When trigonal ZrTaSe2Te2 in P3m1 (lattice parameters set to ZrPtSe2Te2 values) is calculated with SCAN+rVV10, the electronic density of states near the Fermi level (within about 0.2 eV) is 0.534 states/eV per atom.

When tetragonal HfMnAu4 in P4/mmm is calculated with PBEsol (remark: without LO-TO splitting), the highest phonon wavenumber at q = 0 (without LO–TO splitting) is 185 cm-1.